Task: estimate the PBEsol at r2SCAN's lattice result for the (F(C)–Sc(Si)) defect complex in 4H-SiC [P6_3mc] (polytype 4H, defect charge -1, local symmetry C1).
Answer: fluorine–silicon bond distance in the defect center 1.640 Å

Q: What does RPBE at r2SCAN's lattice give for the (P(Ge)–F(i)) defect complex in zinc-blende SiGe [F-43m] (chemically ordered alloy, defect charge 0, point group C_3v)?
A: The F-Si bond distance at the defect in the 64-site cell with one k-point is 1.832 Å and the average distance between the defect P and its 3 neighbouring Si atoms in a supercell of 64 lattice sites sampled at a single k-point is 2.343 Å.